Calculations on LaNi3Si (No. 99) (on the lattice of LaPd3Si) with DFT-HSE06 yield a density of states within about 0.2 eV of the Fermi level of 0.557 states/eV per atom.